{"compound": "ZrTa₄C₅ (1 1 0)", "space_group": "I4/mmm", "system": "9.0 Å film", "method": "PBEsol", "surface energy [J/m²]": 1.7}
{"compound": "TaPt (1 1 0)", "space_group": "Cmcm", "system": "8.1 Å film", "method": "MACE-MPA-0 (machine-learned potential)", "surface energy [J/m²]": 2.0}
{"compound": "Ni₆SiS₂ (1 0 0)", "space_group": "I4mm", "system": "6.9 Å film", "method": "LDA (VWN)", "remark": "doubtful: it includes the strain energy of another functional's geometry", "surface energy [J/m²]": 1.5}
{"compound": "scandium monoselenide (112̄0)", "space_group": "P6̄m2", "system": "9.0 Å film", "method": "r²SCAN", "surface energy [J/m²]": 0.8}
{"compound": "MgTi₂Nb (1 1 0)", "space_group": "P4/mmm", "system": "7.0 Å film", "method": "r²SCAN", "surface energy [J/m²]": 1.8}
{"compound": "Sc₄Pd₂Ag (0001)", "space_group": "R3̄m", "system": "7.4 Å film", "method": "r²SCAN", "surface energy [J/m²]": 1.1}
{"compound": "Sc₂InN₃ (0 1 0)", "space_group": "Pmmn", "system": "9.1 Å film", "method": "WC", "remark": "doubtful: it includes the strain energy of another functional's geometry", "surface energy [J/m²]": 1.2}
{"compound": "ordered InP₀.₂₅As₀.₇₅ (1 0 0)", "space_group": "Pmn2₁", "system": "4.3 Å film", "method": "PBEsol+D3", "remark": "doubtful: it includes the strain energy of another functional's geometry", "surface energy [J/m²]": 0.6}